Simulation summary

compound, space group, case, method, remark, result
H₃O⁺-mediated Mo–O bond hydrolysis in MoO₂(OH)–OMoO₂OH (MoO₃ cluster model) in aqueous solution, -, "2 extra explicit H2O, [etchant] = 1 M, hydrolysis pathway", ωB97M-V/SMD//B3LYP-D4, "this method missed its lab check; the metal has fewer neighbors than in many solids, so may react far more easily than its film; the metal may hold too few waters; ωB97M-V's barriers on metals are below measured ones; forms with a further bridge, which can be much lower, were left out", largest free energy barrier at 25 °C measured from the reactants or any preceding minimum 47.5 kJ mol⁻¹; lg(k/s⁻¹) per bond from Eyring theory at 25 °C and c(etchant) = 1 mol/L 4.5
unsupported 6-cation-layer (111) slab cleaved from ferroelectric o-ZrO₂ (Pca21), -, "polar axis c, with 1 × (OH⁻ added on the positive face and H⁺ added on the negative face), doped with 1 La for Zr and 1 interstitial H per 46 Å² cell, dopants in the outermost cation layer at the polarization's negative face", LDA on r²SCAN+rVV10 geometries, not checked against measurements, "solution energy E_sol referenced to h-La₂O₃, H₂O and m-ZrO₂ -1.937 eV per La"
m-hafnium oxide, -, "complex of substitutional S on the O site and interstitial Cu, charge +2, spin 1/2, on the O site with 3 Hf at a mean 2.08 Å, about C1 symmetry, nucleus: O with 3 Hf at 2.08 to 2.10 Å, 4.67 Å from the atom with the most spin", DD-PBE0 on HSE06 geometries, -, isotropic ¹⁷O hyperfine constant A_iso -5.32 MHz; anisotropic part b of the ¹⁷O hyperfine interaction (A∥ = a_iso + 2b) -2.31 MHz; eQV_zz/h at the ¹⁷O nucleus -1.21 MHz; spin density integrated over the atom's Voronoi cell 0.014 electrons
the gas-phase ligand exchange Sc(MeCp)3 + Al(CH3)3 → Sc(MeCp)2(CH3) + Al(MeCp)(CH3)2, -, -, r²SCAN-D4//ωB97X-D3(BJ), not checked against measurements, enthalpy of the singlet transition state for step 1 of 2 relative to the separated reactants at 298 K 0.0 kJ mol⁻¹
amorphous GeO2, -, one H2 molecule, r²SCAN+rVV10, "not checked against measurements; a learned potential made the glass; in some cells one of the path's saddles is unconfirmed, so the barrier may be too low, or the top is approximate, as no saddle converged", "overall permeation barrier along the optimal minimum-energy path (MEP) through the glass, referenced to the isolated gas species (5-cell median) 0.21 eV; permeation barrier including zero-point energy, from the gas phase to the top of the easiest path through the glass (median over 5 cells) 0.33 eV; median of E_TS − E_min for diffusion over 5 cells (TS: highest point of the easiest path through the glass, min: lowest-energy site) 0.36 eV; E_top − E_site for diffusion, ZPE included (highest point of the easiest path through the glass above the lowest-energy site, 5-cell median) 0.41 eV"
ditantalum silicide, I4/mcm, "free-standing [001] NW (diameter 0.64 nm), periodic Ta₆Si₄ cell of 10 atoms, current parallel to the wire, at 300 K", PBEsol + non-self-consistent spin-orbit coupling on rescaled r²SCAN geometries, "not checked against measurements; functionals differ widely on its moments; very sensitive to the Fermi level; run without spin, though it may be magnetic", "G_ball 1.09 G₀; ballistic conductance per unit cross-sectional area 0.269 ×10¹⁵ S/m²; area-normalized ballistic conductance relative to bulk 0.830; relative conductivity σ/σ_bulk (constant-τ approximation, same τ for both) 0.438"
(101) surface of α-cristobalite SiO₂ with 4.9 Q³ silanols per nm², -, "reaction O-H* + Si(OMe)4 + NH3 → O-Si(OMe)3* + MeOH + NH3 (first ligand exchange), periodic cell with a 1.63 nm² cross section", r²SCAN+rVV10, -, "calculated thin-slab band gap including surface states before the reaction 6.71 eV; calculated HOMO–LUMO gap of the thin slab after reaction (including surface states, any gaseous by-product removed) 6.45 eV"
reaction Ni2Al3(s) + Ni(CH2CHCH2)Cp(g) → 3 NiAl(s) + 11/2 C(s) + 5/2 CH4(g), -, -, r²SCAN+rVV10//rev-vdW-DF2, "this method missed its lab check, putting depositions too far uphill", "electronic energy of reaction -5.39 eV; Gibbs reaction energy at 200 °C, all gases at 1 bar each -6.18 eV; Gibbs reaction energy at 300 °C, all gases at 1 bar each -6.33 eV; Gibbs reaction energy at 400 °C, all gases at 1 bar each -6.47 eV"
HfO₂/SiO₂/strained-Si₀.₇₅Ge₀.₂₅(001) stack (Si in-plane lattice parameter), -, O atom (bonded to 1 B at 1.33 Å and 1 Si at 1.66 Å with an angle of 136°; bonded to the added B; 0.2 Å into the Si0.75Ge0.25 from the Si0.75Ge0.25/SiO2 interface at the channel's lower face) at a Si dangling bond (backed by two Ge and one O) with B in place of the Si (charge 0; 0.9 Å into the Si0.75Ge0.25 from the Si0.75Ge0.25/SiO2 interface at the channel's lower face) in a stack, r²SCAN ΔSCF on HSE06 geometries, atoms' shifts narrowly missed their lab check; one small model of the interface; the alloy is an ordered stand-in; includes this model's interface dipole, O 1s core-electron binding energy (CEBE) minus its mean inside the amorphous SiO₂ on the channel's top face without the defect -0.65 eV
SiO₂/Si₃N₄ stack, -, added Cl atom (bonded to 2 Si at 2.12 to 2.20 Å with an angle of 102°; 1.9 Å into the amorphous SiO2 from the interface) at an N vacancy with added Cl (charge +2; 1.9 Å into the amorphous SiO2 from the interface) in a stack, r²SCAN ΔSCF on HSE06 geometries, atoms' shifts narrowly missed their lab check; one small model of the interface; atoms move off their sites, "Cl 2p3/2 core-electron binding energy (CEBE) relative to E_v of amorphous Si₃N₄, after one-point calibration to experiment 201.46 eV"
amorphous In-Ga-Zn oxide (In:Ga:Zn = 2:1:1), -, "Zn atom (bonded to 4 O at 1.93 to 2.02 Å), defect-free, quenched sample 8", r2SCAN, such values missed their lab check; a learned potential made the glass, ⁶⁷Zn quadrupole coupling constant (C_Q) 17.9 MHz; asymmetry η_Q of the quadrupole coupling tensor 0.81
gas-phase abstraction Cu(P(CH3)3)Cp + Cl → Cu(P(CH2)(CH3)2)Cp + HCl, -, -, PW6B95-D3(BJ)//ωB97X-D3(BJ), the same calculation in ωB97M-V missed its lab check on activation energies; the saddle lies below the separated products, 298 K activation enthalpy for the doublet channel measured from the separated-reactant asymptote -48.2 kJ mol⁻¹
tantalum hemicarbide, P-3m1, O at a vacancy trap on the Ta sublattice, PBEsol on rescaled r²SCAN geometries, not checked against measurements, log₁₀ c_v for 50% O trapping at 100 °C (c_v in vacancies per host atom) -21.8; log₁₀ c_v for 50% O trapping at 400 °C (c_v in vacancies per host atom) -12.5; log₁₀ c_v for 50% O trapping at 800 °C (c_v in vacancies per host atom) -8.2
"In-Ga-Zn oxide (amorphous, 3:1:2 metal atomic ratio)", -, "O atom (bonded to 3 In and 1 Ga; 2.76 Å from the defect) at an O vacancy (charge +2; the missing O was bonded to 1 In, 1 Ga and 1 Zn; nearest metals Zn at 1.8 Å, Ga at 2.0 Å, In at 2.6 Å, In at 3.3 Å and In at 3.4 Å)", LAK on r²SCAN geometries, such values missed their lab check; a learned potential made the glass; the structure isn't a minimum in HSE06, ¹⁷O C_Q 3.15 MHz
"one-electron reduction of [CuF₃(H₂O)₃] in water, yielding [CuF₃(H₂O)]⁻ plus 2 free H₂O", -, -, r²SCAN-D4/SMD//B3LYP-D4 with no outer waters and a literature proton hydration energy, the same calculation in ωB97M-V/SMD missed its lab check; the method's mean absolute error on like measurements is 0.26 V, standard potential E° vs. SHE 1.59 V
planar-constrained hexagonal h-GaN with 12.5% of the cations replaced by Li and 12.5% by Ta, -, "zero pressure, one Ga₃₆Li₆Ta₆N₄₈ SQS", HSE06 on r²SCAN+rVV10 geometries, this method missed its lab check, calculated bandgap energy (counting any defect levels) 1.55 eV